Calculated properties

[r2SCAN+rVV10] BiBrCl2 (Cm): effective mass of electrons along the crystallographic b axis = 0.61 mₑ, electron effective mass m_e* at 2° from a = 0.72 mₑ, electron effective mass at 2° from c* = 6.0 mₑ
[r2SCAN+rVV10] C10H10FeN12O2 (P21/c): effective mass of electrons along the crystallographic b axis = 1.8 mₑ, electron effective mass at 7° from the c axis = 1.8 mₑ, effective mass of conduction electrons along a direction inclined 7° to the reciprocal lattice vector a* = 7.7 mₑ
[r2SCAN meta-GGA] BaNd2O4 (Pnma): effective mass of electrons along the crystallographic b axis = 0.50 mₑ, c-axis electron effective mass = 0.82 mₑ, electron m* (∥ a) = 1.1 mₑ
[r2SCAN+U] KU2(PO4)3 (R-3c): electron effective mass in the ab plane = 17 mₑ, c-axis electron effective mass = 8.6 mₑ